With r2SCAN+rVV10, we obtain for the reaction Ru(tmm)(CO)3 → Ru(tmm)(CO)2* + CO* (Ru(tmm)(CO)3 = tricarbonyl(trimethylenemethane)ruthenium) at a full inhibitor layer of trichloro(propyl)silane (bound by Si(nPr)Cl3 → SiC3H7Cl2* + Cl*; 2.0 per nm²) on Cu(111) (clean surface) (surface cell area 1.48 nm²) (remark: a spectator ligand has slipped on or left its metal; the inhibitors move aside, over an unknown barrier) a partial charge of the reacting Cu atom at the transition state from Bader analysis of 0.15 e, a partial charge of the reacting Ru atom at the transition state from Bader analysis of 0.73 e and a partial charge of the reacting C atom at the transition state from Bader analysis of 0.70 e.